First-principles data

* orthorhombic NaLiCrO4 (space group Cmcm): PET-OMAD-S (machine-learned potential) (remark: doubtful: the cell and its end members may not have kept one structure) alloy formation enthalpy from the Cmcm parent compounds Na2CrO4 and Li2CrO4 -0.222 meV/atom